orthorhombic Mg5O6Zn in Amm2, No. 38, Au replacing Mg (site 3 of 5), 1 of 20 replaced by r2SCAN+D3(BJ)-ATM → total spin magnetic moment of the cell 1 μ_B, maximum site-projected spin moment 0.420 μ_B
HfZrSi2O8 in I-4, N substituting for O (site 1 of 2), 1 in 16 by PBEsol (remark: doubtful) → maximum site-projected spin moment 0.500 μ_B
trigonal AlGaIn2N4 in P3m1, No. 156, (11-20) surface, thickness t = 5.1 Å by PBE0@PBE → calculated bandgap energy 2.3 eV
Ta2Mo2AsP3 in Cm, (010) surface, 5.0 Å film by r2SCAN+SOC → electron work function 4.6 eV
NiPt, (110) film, about 8 Å thick ({100} on the underlying cubic axes), with Al for the outermost Pt by PBEsol → avg. NN distance rNN 2.494 angstrom, vertical height h between the lowest and highest atoms 5.431 angstrom, substituent–host nearest-neighbor distance in the film 2.499 angstrom
zinc-blende GeSn, As replacing Ge, 25% As doping by revPBE (remark: doubtful) → N(E) within ~0.4 eV of EF 0.268 states/eV per atom
L12 ScPd3 in Pm-3m, Al substituting for Pd, 1 in 24 by PBEsol → N(E) within ~0.4 eV of EF 0.332 states/eV per atom
rhombohedral In2SSe in R3m, No. 160 by PET-MAD-S 1.6+D3(BJ) (machine-learned potential) → atomic volume 28 Å3/atom
rhombohedral Cl6SiZn in R-3, No. 148, (10-10) surface, thickness t = 5.3 Å by PW91 (remark: doubtful: the cells may differ in a second way, such as a distortion that only some of them made, so their differences needn't come from the stated change) → calculated direct band gap 2.659 eV
BiSb5Se6Te3, atomically thin sheet by PBE+D3 → electron affinity 4.8 eV
Pb2ZrTiO6 in P4mm by MACE-MPA-0+D3(BJ) (machine-learned potential) → atomic volume 14 Å3/atom
orthorhombic Ag2GeSiTi2 in Pmn21, No. 31, (100) surface, thickness t = 7.6 Å by r2SCAN → N(E) within ~0.2 eV of EF 0.819 states/eV per atom
orthorhombic BrCl3Na4 in Immm, No. 71, neutral Br vacancy defect, (100)-oriented, in-plane biaxial strain of -0.75%, supercell size 32 atoms by PBE → calculated largest eigenvalue gap in the neighborhood of the Fermi level 3.465 eV, calculated energy gap between occupied and unoccupied states 0.000 eV
monoclinic Ge3N8Si2Sn in Pm, No. 6 by PBEsol → lattice parameter a 7.970 angstrom, unit cell dimension b 3.072 angstrom, lattice parameter c 8.073 angstrom
WS2 (tungsten(IV) sulfide), Br replacing S in a sheet, 1 of 24 replaced by PBE (remark: doubtful) → electron work function 4.0 eV
orthorhombic GeSi5 in Imm2, No. 44, (100) surface, hydrogen-terminated film, 3.9 Å thick by PBE (remark: doubtful: it includes the strain energy of another functional's geometry) → surface energy γ relative to the bulk crystal and gas-phase H2 0.161 J/m²
FeB-type NiY in Pnma, No. 62, (010) surface, thickness t = 6.1 Å by PBE → calculated bandgap energy 0.0 eV
hexagonal In2Mg3Zn in P-62m, No. 189, neutral B interstitial, vs. pure elements, 36 atoms/cell by PET-OMat-S (machine-learned potential) → defect formation enthalpy ΔHf 1.7 eV
tetragonal Al2PtRh in P4/mmm, No. 123, (110) surface, thickness t = 11.0 Å by r2SCAN → N(E) within ~0.2 eV of EF 0.343 states/eV per atom
rhombohedral GaInPSb in R3m, No. 160, (11-20) surface, thickness t = 6.4 Å by PBEsol → electron affinity 4.6 eV
AuIn2, slab cut parallel to the (110) plane, about 9 Å thick, with platinum in place of the outermost gold by PBEsol → electron work function 4.3 eV
NiCu2 in I4/mmm, (001) surface, 10.6 Å film by PW91 → E_surf 1.8 J/m²
SnSiO4 in P-421m, (100) surface, 8.9 Å film by PBE+D3 → calculated bandgap energy 1.8 eV
trigonal GeSiSn2 in P3m1, No. 156, (11-20) surface, hydrogen-terminated film, 6.4 Å thick by LDA → ionization potential 5.0 eV